GaN, iron interstitial, within the relaxation time approximation at 300 K, 1 × 10^20 defects per cm^3, each with charge +1 and 3 unpaired electrons, no scattering by free carriers by PBEsol (partly with r2SCAN force constants) + T-matrix and Boltzmann transport (remark: the same calculation in r2SCAN missed its lab check on dopants that give free carriers; the defect's scattering is probably a little low; leaves out scattering by the defect's spin or reorientation) → vibrational frequency below which modes carry 50% of the phonon heat flux 1.8 THz, phonon MFP Λ at κ$_{cum}$/κ$_L$ = 50% 770 nm
monoclinic Ga$_2$O$_3$, iridium replacing gallium, oct. Ga site, uncharged, defect conc. 1E20/cm³, temp. 300 K, relaxation-time approx. by HSE06 (partly with r2SCAN force constants) + T-matrix and Boltzmann transport (remark: the same calculation in r2SCAN missed its lab check) → vibrational frequency below which modes carry 50% of the phonon heat flux 2.2 THz, phonon MFP Λ at κ$_{cum}$/κ$_L$ = 50% 68 nm